PBE0 gives CuTaO3 in C2/m a formation energy per atom of -2.22 eV per atom.
HSE06+D3 gives KBrF4 in I4/mcm a calculated band gap of 5.29 eV.
DFT (r2SCAN) gives Heusler Co2HfSn in Fm-3m a theoretical density of 11.45 g cm⁻³, an energy above the lowest-energy combination of other phases of -59 meV/atom, an atomization energy per atom of 5.16 eV per atom and a density of states at the Fermi level of 0.18 per eV per atom. In experiments on it, the density is 11.56 g/cm³ (AlCu2Mn type, X-ray density).
DFT (r2SCAN) predicts that the (103) surface plane of Ca2Ni7P4 in Pmn21 (ISPIN = 1) has a γ_surf of 1.33 J m⁻².